- SnCuRh (P6₃/mmc): DFT (r2SCAN) atomic volume 15 A^3/atom